First-principles data

Formula & Symmetry & Case & Functional & Result \\
\hline
Nb-Fe compound Nb3Fe & Fm-3m, no. 225 & at the lattice parameters of Nb3Ru & AM05+SOC & electronic DOS in a window of about ±0.2 eV centered on the Fermi energy 0.762 states/eV per atom; largest local spin magnetic moment μ_spin 0.009 μB \\
Ru-Ni-Cu compound RuNi2Cu & P-6m2, no. 187 & +1% biaxial strain in (11-20), no Poisson relaxation & HSE03 & electronic DOS in a window of about ±0.2 eV centered on the Fermi energy 0.698 states/eV per atom; average Fermi velocity 4.797 10⁵ m/s; strain energy 3.324 meV per atom; mean biaxial stress (tension positive) 4.379 GPa \\
BaSrPd2Ga2Sn4 & Amm2 & - & PBEsol & electronic DOS in a window of about ±0.2 eV centered on the Fermi energy 0.356 states/eV per atom; Hill shear modulus 27.77 GPa; modulus of elasticity (Hill average) 72.96 GPa; Poisson's ratio (Hill) 0.314; longitudinal wave speed cL in a polycrystal 3.759 km/s; S-wave velocity of the polycrystalline material 1.958 km/s \\
TlIrS2 (thallium iridium sulfide) & R-3m, no. 166 & - & PBEsol & electronic DOS in a window of about ±0.2 eV centered on the Fermi energy 0.230 states/eV per atom; average Fermi velocity 3.027 10⁵ m/s \\